{"compound": "KTmAgO2", "space_group": "P21/m", "method": "PET-OMat, harmonic, on a structure that the potential relaxed and DFT didn't", "MLIP-predicted lowest ω_opt(Γ) (< 0 if imaginary) [cm-1]": 15, "ML-potential frequency of the top Gamma-point phonon excluding the LO shift [cm-1]": 504, "lowest phonon frequency at cell-doubling wavevectors from a machine-learning potential (negative if imaginary) [cm-1]": -32, "MLIP minimum phonon frequency ω_min (negative if imaginary, otherwise 0) [cm-1]": -32, "phonon ω_max (MLIP) [cm-1]": 521}
{"compound": "tetragonal LaMgNiN2", "space_group": "P4/nmm", "method": "PET-OMat, harmonic, on a structure that the potential relaxed and DFT didn't", "MLIP-predicted lowest ω_opt(Γ) (< 0 if imaginary) [cm-1]": 30, "ML-potential frequency of the top Gamma-point phonon excluding the LO shift [cm-1]": 754, "lowest phonon frequency at cell-doubling wavevectors from a machine-learning potential (negative if imaginary) [cm-1]": 15, "MLIP minimum phonon frequency ω_min (negative if imaginary, otherwise 0) [cm-1]": 0, "phonon ω_max (MLIP) [cm-1]": 754, "MLIP-predicted mean phonon wavenumber [cm-1]": 292}
{"compound": "Zn3PtO5", "space_group": "Pbam", "method": "PET-MAD, harmonic, on a structure that the potential relaxed and DFT didn't", "MLIP-predicted lowest ω_opt(Γ) (< 0 if imaginary) [cm-1]": 58, "ML-potential frequency of the top Gamma-point phonon excluding the LO shift [cm-1]": 658, "lowest phonon frequency at cell-doubling wavevectors from a machine-learning potential (negative if imaginary) [cm-1]": 36, "MLIP minimum phonon frequency ω_min (negative if imaginary, otherwise 0) [cm-1]": 0, "phonon ω_max (MLIP) [cm-1]": 662, "MLIP-predicted mean phonon wavenumber [cm-1]": 342}
{"compound": "monoclinic palladium aluminate", "space_group": "P2/m", "method": "PET-MAD, harmonic, on a structure that the potential relaxed and DFT didn't", "MLIP-predicted lowest ω_opt(Γ) (< 0 if imaginary) [cm-1]": 18, "ML-potential frequency of the top Gamma-point phonon excluding the LO shift [cm-1]": 947, "lowest phonon frequency at cell-doubling wavevectors from a machine-learning potential (negative if imaginary) [cm-1]": 9, "MLIP minimum phonon frequency ω_min (negative if imaginary, otherwise 0) [cm-1]": 0, "phonon ω_max (MLIP) [cm-1]": 957, "MLIP-predicted mean phonon wavenumber [cm-1]": 450}
{"compound": "CaY2Ag2O5", "space_group": "Immm", "method": "PET-MAD, harmonic, on a structure that the potential relaxed and DFT didn't", "MLIP-predicted lowest ω_opt(Γ) (< 0 if imaginary) [cm-1]": 32, "ML-potential frequency of the top Gamma-point phonon excluding the LO shift [cm-1]": 604, "lowest phonon frequency at cell-doubling wavevectors from a machine-learning potential (negative if imaginary) [cm-1]": -22, "MLIP minimum phonon frequency ω_min (negative if imaginary, otherwise 0) [cm-1]": -22, "phonon ω_max (MLIP) [cm-1]": 614}
{"compound": "CoSnNbO6", "space_group": "P321", "method": "PET-MAD, harmonic, on a structure that the potential relaxed and DFT didn't", "MLIP-predicted lowest ω_opt(Γ) (< 0 if imaginary) [cm-1]": 100, "ML-potential frequency of the top Gamma-point phonon excluding the LO shift [cm-1]": 765, "lowest phonon frequency at cell-doubling wavevectors from a machine-learning potential (negative if imaginary) [cm-1]": 76, "MLIP minimum phonon frequency ω_min (negative if imaginary, otherwise 0) [cm-1]": 0, "phonon ω_max (MLIP) [cm-1]": 786, "MLIP-predicted mean phonon wavenumber [cm-1]": 392}
{"compound": "trigonal NiCo3S4", "space_group": "P-3m1", "method": "PET-OMat, harmonic, on a structure that the potential relaxed and DFT didn't", "MLIP-predicted lowest ω_opt(Γ) (< 0 if imaginary) [cm-1]": 61, "ML-potential frequency of the top Gamma-point phonon excluding the LO shift [cm-1]": 433, "lowest phonon frequency at cell-doubling wavevectors from a machine-learning potential (negative if imaginary) [cm-1]": 31, "MLIP minimum phonon frequency ω_min (negative if imaginary, otherwise 0) [cm-1]": 0, "phonon ω_max (MLIP) [cm-1]": 437, "MLIP-predicted mean phonon wavenumber [cm-1]": 256}
{"compound": "orthorhombic CaGaSb2", "space_group": "Pbam", "method": "PET-MAD, harmonic, on a structure that the potential relaxed and DFT didn't", "MLIP-predicted lowest ω_opt(Γ) (< 0 if imaginary) [cm-1]": 8, "ML-potential frequency of the top Gamma-point phonon excluding the LO shift [cm-1]": 205, "lowest phonon frequency at cell-doubling wavevectors from a machine-learning potential (negative if imaginary) [cm-1]": 13, "MLIP minimum phonon frequency ω_min (negative if imaginary, otherwise 0) [cm-1]": 0, "phonon ω_max (MLIP) [cm-1]": 209, "MLIP-predicted mean phonon wavenumber [cm-1]": 125}
{"compound": "hexagonal InSiPS2", "space_group": "P6_3mc", "method": "PET-MAD, harmonic, on a structure that the potential relaxed and DFT didn't", "MLIP-predicted lowest ω_opt(Γ) (< 0 if imaginary) [cm-1]": 32, "ML-potential frequency of the top Gamma-point phonon excluding the LO shift [cm-1]": 557, "lowest phonon frequency at cell-doubling wavevectors from a machine-learning potential (negative if imaginary) [cm-1]": 33, "MLIP minimum phonon frequency ω_min (negative if imaginary, otherwise 0) [cm-1]": 0, "phonon ω_max (MLIP) [cm-1]": 568, "MLIP-predicted mean phonon wavenumber [cm-1]": 255}
{"compound": "MnCoGe2", "space_group": "P21/m", "method": "PET-OMat, harmonic, on a structure that the potential relaxed and DFT didn't", "MLIP-predicted lowest ω_opt(Γ) (< 0 if imaginary) [cm-1]": 90, "ML-potential frequency of the top Gamma-point phonon excluding the LO shift [cm-1]": 274, "lowest phonon frequency at cell-doubling wavevectors from a machine-learning potential (negative if imaginary) [cm-1]": -27, "MLIP minimum phonon frequency ω_min (negative if imaginary, otherwise 0) [cm-1]": -27, "phonon ω_max (MLIP) [cm-1]": 281}
{"compound": "orthorhombic Zn3ZrS5", "space_group": "Pmn2_1", "method": "PET-MAD, harmonic, on a structure that the potential relaxed and DFT didn't", "MLIP-predicted lowest ω_opt(Γ) (< 0 if imaginary) [cm-1]": 10, "ML-potential frequency of the top Gamma-point phonon excluding the LO shift [cm-1]": 396, "lowest phonon frequency at cell-doubling wavevectors from a machine-learning potential (negative if imaginary) [cm-1]": 5, "MLIP minimum phonon frequency ω_min (negative if imaginary, otherwise 0) [cm-1]": 0, "phonon ω_max (MLIP) [cm-1]": 397, "MLIP-predicted mean phonon wavenumber [cm-1]": 211}
{"compound": "monoclinic CoPt2IrTe6", "space_group": "P2/m", "method": "PET-OMat, harmonic, on a structure that the potential relaxed and DFT didn't", "MLIP-predicted lowest ω_opt(Γ) (< 0 if imaginary) [cm-1]": -76, "ML-potential frequency of the top Gamma-point phonon excluding the LO shift [cm-1]": 269, "lowest phonon frequency at cell-doubling wavevectors from a machine-learning potential (negative if imaginary) [cm-1]": -104, "MLIP minimum phonon frequency ω_min (negative if imaginary, otherwise 0) [cm-1]": -104, "phonon ω_max (MLIP) [cm-1]": 277}